| Formula | Symmetry | Theory | Result | expt. |
|---|---|---|---|---|
| Ta6TiSiC4 | P-6m2 | MACE-MPA-0 (machine-learned potential) | elastic tensor component C44 92.45 GPa | - |
| fcc elemental magnesium | - | RPBE | elastic tensor component C44 20.97 GPa; VRH Poisson's ratio 0.289; longitudinal sound speed in the polycrystalline material 5.460 km/s; transverse wave speed cT in a polycrystalline solid 2.973 km/s; ΘD (elastic) 342.9 K | Mg (A3, P63/mmc): Poisson's ratio 0.291 (298 K); Mg (P63/mmc): longitudinal speed of sound 5.74 km/s (ultrasonic); Mg (phase not stated): transverse speed of sound 3.05 km/s (polycrystal, drawn and annealed), Debye temperature 403 K (calorimetric, from low-temperature heat capacity fit) |